We ran PBEsol+D3 on a nanosheet of Sn<sub>3</sub>S<sub>4</sub>Se<sub>2</sub> (+0.75% biaxial strain in its plane) and found that its ionization energy is 6.22 eV.

When a nanosheet of WMo<sub>2</sub>S<sub>6</sub> (tungsten molybdenum sulfide) (+3% biaxial strain in its plane) is calculated with rev-vdW-DF2, the ionization energy is 5.82 eV.

We ran PBEsol+D3(BJ) on a nanosheet of InSe (indium selenide) (+1.6% uniaxial strain along a shortest lattice vector, other dimensions held) and found that its ionization energy is 6.02 eV.

When a sheet of GaB3N2P2 (-1% uniaxial strain in its plane, at right angles to a shortest lattice vector) is calculated with HSEsol (remark: doubtful), the ionization energy is 5.86 eV.

We ran HSE06@PBE on a 2D sheet of Sb4SSeTe4 (uniaxial ε = +1% along the shortest lattice translation) (remark: doubtful) and found that its ionization energy is 5.14 eV.

We ran DFT (PBEsol) on a nanosheet of BiSbSeTe<sub>2</sub> (remark: doubtful) and found that its ionization energy is 5.54 eV.

We ran MS2 on a sheet of Ga4TeSeS2 (+1.5% uniaxial strain along a shortest lattice vector) (remark: doubtful) and found that its ionization energy is 5.84 eV.

We ran HSE06 hybrid DFT on a nanosheet of ScSb<sub>3</sub>Se<sub>4</sub>Te<sub>2</sub> (remark: doubtful) and found that its ionization energy is 5.99 eV.

When a nanosheet of As<sub>5</sub>P (+3% biaxial strain in its plane) is calculated with r2SCAN meta-GGA (remark: doubtful: it relaxed to a cell whose proportions differ from the given one's by over 8%), the ionization energy is 5.01 eV.

We ran r2SCAN meta-GGA on a nanosheet of ordered PbS<sub>0.5</sub>Se<sub>0.5</sub> (+1.6% biaxial strain in its plane) (remark: doubtful) and found that its ionization energy is 4.71 eV.

We ran WC on a nanosheet of WMoS<sub>3</sub>Se (remark: doubtful) and found that its ionization energy is 5.92 eV.

When a nanosheet of MgCl<sub>2</sub> (magnesium chloride) (+0.5% biaxial strain in its plane) is calculated with HSE06 hybrid DFT, the ionization energy is 9.25 eV.